Calculated properties

We ran r2SCAN+rVV10//rev-vdW-DF2 on Ni(EtCp)2 adsorbed on Ni/Si-terminated NiSi(111) precovered with 3.9 CH3 per nm² (cell cross-section 1.54 nm^2) (remark: the same calculation in rev-vdW-DF2 missed its lab check on clean surfaces) and found that its adsorbate binding energy (negative = attractive) is -1.36 eV and its change in adsorbate binding energy from the clean surface (positive = weakened, negative = strengthened) is 0.66 eV. We ran ωB97M-V//r2SCAN+rVV10 on the reaction Sn* + 4 F* + 2 HNMe2(g) → Sn vacancy + SnF2(NMe2)2(g) + 2 HF(g) at a top Sn atom (originally bonded to 5 O and 1 F) on rutile-structured SnO2(110) after surface fluorination to 9.3 F/nm² (1.29 nm^2 surface supercell) (remark: r2SCAN+rVV10 missed its lab check on which materials etch; sensitive to the slab's thickness) and found that its overall reaction energy per removed atom is 6.72 eV. We ran HSE06 on an N vacancy with added H and F near the interface of Al2O3 on GaN(0001) (1.5 Å into the GaN from its (0001) gallium-face interface with Al2O3 (interface 1)) (remark: one site in one model; its depth differs with its charge) and found that its net magnetic moment (spin only) in charge state +3 is 0.00 Bohr magnetons. When subsurface interstitial O under the Co/Si-terminated CoSi(100) surface (the most weakly bound atom of an adsorbed layer of 10.3 O atoms/nm² (8 per cell), with the others left on the surface, most stable site up to 2.15 Å deep) is calculated with rev-vdW-DF2, the frozen-host frequency of the lowest-lying of the three vibrational modes of the oxygen atom is 416 cm^-1, the middle of the three vibrational frequencies of O (host atoms fixed) is 524 cm^-1 and the highest of the three O normal-mode frequencies in a rigid host is 682 cm^-1. When the reaction Cu(CF2C(O)CHC(CF3)O)(cod)* → Cu(cod)* + CF2C(O)CHC(CF3)O* on Al/Cu-terminated η2-CuAl(001) (axes b < c < a) (cod: 1,5-cyclooctadiene) is calculated with optB88-vdW//rev-vdW-DF2 (remark: the same calculation in rev-vdW-DF2 missed its lab check), the barrier height from the adsorbed reactant to the transition state is 0.38 eV. When NH3-mediated aqueous Si–N bond hydrolysis in the Si(OSiH3)2(NH2)-NHSiH3 cluster model of SiO_xN_y (3 added explicit waters, c(etchant) = 1 mol/L, along the associative path) is calculated with ωB97M-V/SMD//B3LYP-D4 (remark: this method missed its lab check), the free energy of the pre-reaction complex with respect to the isolated reactants at 25 °C is 28.9 kJ/mol, the activation free energy ΔG‡ from the isolated reactants to TS1 at 25 °C (H transfer with formation of the Si-O bond) is 49.5 kJ/mol, the Gibbs free energy of the first intermediate (adduct) relative to the separated reactants at 25 °C is 42.6 kJ/mol, the ΔG of TS2 vs. separated reactants (H transfer, 25 °C) is 49.1 kJ/mol, the Gibbs free energy of the second intermediate (adduct) relative to the separated reactants at 25 °C is -1.3 kJ/mol and the Gibbs free energy change for forming the third intermediate (adduct) from the isolated reactants at 25 °C is 18.5 kJ/mol. We ran HISS on interstitial C in monoclinic ZrO2 (P21/c) (net spin 1 μB at charge -1 and 0 μB at charge -2, in a metastable form at charge -1) (remark: one charge is never the lowest (negative U); the host also self-traps holes; from an extrapolated curve; such barriers missed their lab check, and real ones can be far lower) and found that its classical hole capture barrier at charge -2 from the configuration coordinate diagram is 1.90 eV. When Na/Ga co-doped rocksalt ZnO with 4.17% Na and 4.17% Ga on the cation sites (fully relaxed, single Zn44Na2Ga2O48 SQS) is calculated with r2SCAN+rVV10 (remark: not checked against measurements), the a lattice parameter is 4.260 Å. We ran HSE06 ΔSCF on an O atom (bonded to 1 C at 1.46 Å and 1 Si at 1.66 Å with an angle of 108°; 6.2 Å from the defect's centre; 1.0 Å into the amorphous SiO2 from the interface) at interstitial H (charge +1; 1.3 Å into the amorphous SiO2 from the interface) in a stack of SiO2 on a 4H-SiC(1-100) substrate (remark: atoms' shifts narrowly missed their lab check; one small model of the interface) and found that its O 1s binding energy shift relative to the average inside the defect-free amorphous SiO2 is -0.26 eV. When α-Ga2O3 (R-3c) with Hf on 3.12% of the Ga sites (1.3×10²¹ cm⁻³) (periodic array of neutral dopants, at the undoped r2SCAN lattice, no spin-orbit coupling) is calculated with HSE06 on r2SCAN geometries (remark: not checked against measurements), the host-core-aligned shift of the valence band maximum (VBM) with doping is -0.065 eV, the spectral weight retained by the valence band edge is 96 %, the Hf-projected weight of the valence-band edge is 0.1 %, the conduction-band shift ΔE_c relative to the undoped crystal, aligned at the host cores is -0.076 eV, the remaining spectral weight at the bottom of the conduction band is 98 % and the hafnium character of the conduction band edge is 0.6 %. We ran rev-vdW-DF2//r2SCAN+rVV10 on initially bare hexagonal La2O3(0001) after adsorption of 11.6 HCl per nm² (1.20 nm^2 surface supercell) (remark: a rebuilt layer, which a real surface needn't reach) and found that its shift of the vacuum level from the unmodified surface, relative to the potential deep in the slab is 1.20 eV. We ran binary-encounter-Bethe (BEB) theory on G0W0 levels//ωB97X-D3(BJ) on gaseous n-Si4H10 (name: tetrasilane) (remark: not checked against measurements) and found that its electron-impact ionisation rate coefficient for Maxwellian electrons at kT = 2 eV is 5.3e-16 m³/s, its electron-impact ionisation rate coefficient for Maxwellian electrons at kT = 3 eV is 4.6e-15 m³/s, its electron-impact ionisation rate coefficient for Maxwellian electrons at kT = 5 eV is 3e-14 m³/s and its electron-impact ionisation rate coefficient for Maxwellian electrons at kT = 10 eV is 1.5e-13 m³/s. When the complex formed by magnesium replacing aluminum and zinc replacing aluminum in aluminium nitride (lowest-energy structure taken separately for each charge) is calculated with HSE06 (remark: the spin is unsure; not checked against measurements), the relaxation volume at charge +1, Fermi level at the top of the valence band is 9.7 Å³, the ΔV_rel (q = +1, E_F = E_C) is 16.7 Å³, the change in formation energy per unit tensile biaxial strain in the (001) plane for charge state +1 with the Fermi level at the valence band maximum is -164 meV/%, the lowest slope of formation energy vs. tensile strain among defect orientations, uniaxial stress along [100], charge +1, Fermi level at the valence band maximum is -73 meV/% and the strain coefficient of the formation energy (tension positive) for uniaxial loading along [100] with free lateral relaxation, most positive over orientations, charge +1, Fermi level at E_V is -29 meV/%. When the reaction Nb-O + NH3 → Nb-NH2 + H-O of one molecule with one Nb-O bond in glassy Nb2O5 (scission of a representative 2.05 Å bond, with 7 O around the attacked niobium and 2 Nb subtending 110° at the leaving oxygen) is calculated with r2SCAN+rVV10 (remark: a learned potential made the glass; other bonds change too; the attacked bond doesn't fully break), the zero-point energy correction to the transition-state energy relative to the free gas and the empty glass is 0.00 eV and the ZPE-corrected minus uncorrected reaction energy (both measured from the free gas and the empty glass) is 0.12 eV. When the elementary step SiFI* → SiF* + I* at the Si/Ti-terminated (0001) surface of Ti5Si3 is calculated with harmonic transition-state theory on optB88-vdW//rev-vdW-DF2 (remark: the same calculation in rev-vdW-DF2 missed its lab check on barriers; the program warned about an electronic state; the barrier may be far too high, as the top wasn't joined to the reactant; no saddle, as the path falls straight to the products), the log10 of the rate constant of the forward reaction in s⁻¹ at 200 °C is 5.5, the log10 of the rate constant of the forward reaction in s⁻¹ at 300 °C is 6.7, the log10 of the rate constant of the forward reaction in s⁻¹ at 400 °C is 7.6 and the log10 of the backward rate constant in site⁻¹ s⁻¹ at 300 °C and unit coverages is -1.0. When gaseous LaCl3(NH3) (name: amminetrichlorolanthanum) is calculated with binary-encounter-Bethe (BEB) theory on G0W0 levels//ωB97X-D3(BJ) (remark: not checked against measurements), the electron-impact total ionization cross section (TICS) at 100 eV is 18.5 Å², the electron-impact total ionization cross section (TICS) at 200 eV is 14.2 Å², the electron-impact total ionization cross section (TICS) at 500 eV is 8.08 Å² and the electron-impact total ionization cross section (TICS) at 1000 eV is 4.84 Å². When AB-type Pt-on-Pt(111) thermal ALD (A = Pt(acac)2, B = H2) (doses: 10 Pa for 2 s then 100 Pa for 10 s, with 5 s purges, acac: acetylacetonate) is calculated with a mean-field microkinetic model on rev-vdW-DF2 (worse than guessing on published processes) (remark: this model missed its lab check; the model has no sink for the precursor's carbon, so any that stays limits growth; self-limited growth, with solid C favoured), the net Pt loading per cycle at T = 100 °C is 0.29 atoms/nm². We ran rev-vdW-DF2//r2SCAN+rVV10 on the reaction Hf(C2H5)2* + F* + Zn(C2H5)2(g) → Hf(C2H5)3* + ZnF(C2H5)(g) at a top Hf atom (originally bonded to 6 F) on HfF4(-111) (1.78 nm^2 surface supercell) (remark: not checked against measurements) and found that its ΔE_rxn for the ligand-uptake step is 1.75 eV. We ran r2SCAN on Hf0.5Zr0.5O2 (Pca2₁) doped with Sn at 6.25% of the cation sublattice (biaxially strained (+2%) (111) film, single Hf15Zr15Sn2O64 SQS, coherent polarization reversal by exchange of the polar and nonpolar spacer layers) (remark: not checked against measurements; another path to the same state is lower) and found that its polarisation switching barrier is 27.9 meV per formula unit. We ran r2SCAN on a boron interstitial in dititanium nitride (P42/mnm) (competing low-energy geometry, B_N plus the kicked-out N in an off-lattice position, B coordination: 6 Ti + 1 N, d(B–nearest ideal N site) = 0.18 Å) and found that its B LVM energy (lowest of 3 modes, fixed host) is 70 meV, its B LVM energy (middle of 3 modes, fixed host) is 83 meV and its energy of the highest of the three local vibrational modes of B in a frozen host lattice is 84 meV. When the surface reaction O2(a) → 2 O(a) on rhodium (111) precovered with 1.9 MeCp per square nanometre (cell cross-section 1.57 nm^2) is calculated with optB88-vdW//rev-vdW-DF2 (remark: the same calculation in rev-vdW-DF2 missed its lab check on clean surfaces' barriers), the barrier height from the adsorbed reactant to the transition state is 0.05 eV and the reverse activation energy relative to the separately adsorbed products is 2.54 eV. When Hf at the Si site near the interface of orthorhombic Hf0.5Zr0.5O2(100) on a-SiO2 (at a depth of 2.1 Å in amorphous SiO2 from interface 2, 4-fold coordinated by O) is calculated with HSE06 (remark: one site in one model; a metastable level; includes a wider rearrangement of the stack; involves a charge at which the stack's own anions bond to each other; not converged with the cell's size; its depth differs with its charge; this method missed its lab check), the CTL (+4/+3) relative to the o-Hf0.5Zr0.5O2 VBM is 1.67 eV, the (+4/+3) transition level below the conduction band minimum of orthorhombic Hf0.5Zr0.5O2 is 3.89 eV, the +4/+3 CTL referenced to the VBM of amorphous SiO2 is 2.18 eV, the E_CBM(a-SiO2) − ε(+4/+3) is 5.29 eV, the CTL (+3/+2) relative to the o-Hf0.5Zr0.5O2 VBM is 1.26 eV and the (+3/+2) transition level below the conduction band minimum of orthorhombic Hf0.5Zr0.5O2 is 4.31 eV. When silver replacing gallium in gallium monoarsenide (charge -1, spin 1/2, about C1 symmetry, nucleus: As with 4 Ga at 2.46 to 2.47 Å, 3.96 Å from the atom with the most spin) is calculated with HSE06 (remark: sensitive to the k-mesh; the isotropic part lacks core polarization; in a test radical the isotropic part was over 25% off the all-electron value), the smallest-magnitude principal value of the ⁷⁵As hyperfine tensor is 7.32 MHz, the arsenic-75 hyperfine tensor eigenvalue with the middle absolute value is 8.23 MHz and the arsenic-75 hyperfine tensor eigenvalue with the largest absolute value is 59.5 MHz. When an O atom (bonded to 3 Ga at 1.85 to 1.87 Å) in In-Ga-O in the amorphous phase (In:Ga at. ratio 2:1) (defect-free quenched configuration #5) is calculated with r2SCAN with semicore states (remark: such values missed their lab check; a learned potential made the glass), the ¹⁷O NMR quadrupolar coupling parameter C_Q is 5.11 MHz. When a Ga vacancy near the interface of pseudomorphic Al0.5Ga0.5N on GaN(0001) (6.2 Å into the GaN from interface 1, the Ga face, (0001), of GaN against Al0.5Ga0.5N, at a site bonded to 4 N) is calculated with HISS (remark: one site in one model; the defect moves or rebonds away from this site; the same calculation in HSE06 missed its lab check), the +4/+3 CTL relative to the GaN VBM is 0.54 eV and the +3/0 CTL relative to the GaN VBM is 1.01 eV. When SiH2I2 adsorbed on Si-terminated IrSi(011) (axes b < a < c) precovered with 2.5 CH2CHCH2 per nm² (cell cross-section 1.57 nm^2) is calculated with rev-vdW-DF2 (remark: it may split as it lands), the intramolecular I–Si bond length of the adsorbed species is 2.46 Å and the intramolecular Si–H bond length of the adsorbed species is 1.49 Å. When water-induced Ge–Ge bond scission in the Ge(GeH3)(OH)2-GeH3 cluster model of germanium in aqueous solution (6 additional explicit water molecules, pure water, direct pathway without an adduct) is calculated with r2SCAN-D4/SMD//B3LYP-D4 (remark: this method missed its lab check), the free energy of the pre-reaction complex with respect to the isolated reactants at 25 °C is 2.4 kJ/mol, the relative Gibbs free energy of transition state 1 at 25 °C (Ge–O bond making, Ge–Ge bond breaking and H transfer, separated reactants = 0) is 116.3 kJ/mol, the relative free energy of the post-cleavage intermediate carrying a new group on its center (25 °C, sum of isolated reactants set to zero) is 109.0 kJ/mol and the Gibbs free energy of the product complex relative to the separated reactants at 25 °C is 1.1 kJ/mol. When the displacement of H2O from [Rh(H2O)6]³⁺ by C3H4N2 to form [Rh(C3H4N2)(H2O)5]³⁺ in aqueous solution (ligand, in any protonation state: imidazole) is calculated with ωB97M-V/SMD//B3LYP-D4 with 12 explicit outer waters (remark: this method missed its lab check; the method's mean absolute error on like measurements is 2.5 log units), the log10 of the complex formation constant at 25 °C is 11.8 and the standard reaction Gibbs energy at 25 °C is -67.6 kJ/mol. We ran HSE06-D3(BJ)//r2SCAN+rVV10 on the etch step SOCl2(g) → Cl (on 1 Ga) + SOCl (on 1 Ga and 1 N) (SOCl2 breaking its S-Cl bond) on bare GaN(10-10) (0.99 nm² cell) (remark: not checked against measurements; a lower product lies off this path) and found that its ΔE_rxn from isolated reactants to product is -4.09 eV. When perovskite CaTiO3 with 1 Mg and 1 W both substituting for Ti per 8 formula units (space group P1, fully optimized lattice, most stable atomic arrangement found) is calculated with r2SCAN+rVV10 (remark: not checked against measurements), the fractional contribution of oxygen to the valence band edge is 0.93, the normalised weight w_Ti at the conduction band edge is 0.57, the normalised weight w_W at the conduction band edge is 0.31 and the normalised weight w_O at the conduction band edge is 0.11. We ran PBEsol on polar orthorhombic (Pca21) ZrO2 with Ti on 12.5% of the cation sites ((001) film at -2% biaxial strain, one quasi-random Zr28Ti4O64 cell, uniform polarization reversal with oxygen crossing the cation planes, through Pbcm) (remark: not checked against measurements) and found that its polarisation switching barrier is 87.8 meV per formula unit, its energy of the polarization-reversed state with respect to the starting state, for a fixed dopant arrangement is 0.1 meV per formula unit and its P_s = ΔP/2 along the c axis is 64.5 μC cm⁻². When Hf0.5Zr0.5O2 (Pca2₁) doped with Ti at 12.5% of the cation sublattice (Hf14Zr14Ti4O64 SQS (one configuration), (111) film, in-plane strain -2% biaxial, single domain, long axis labelled 1, polarization axis labelled 3 with its sense taken from the fluorite parent) is calculated with LDA (remark: not checked against measurements), the 33 component of the piezoelectric stress tensor e is -2.12 C/m2, the 31 component of the piezoelectric stress tensor e is -1.29 C/m2, the 32 component of the piezoelectric stress tensor e is -1.85 C/m2, the 15 component of the piezoelectric stress tensor e is -0.21 C/m2 and the 24 component of the piezoelectric stress tensor e is 0.91 C/m2.